First-principles data

BePb$_{2}$SrTi in P4/nmm by PBE -> DOS spin polarization near E$_{F}$ -13.32 %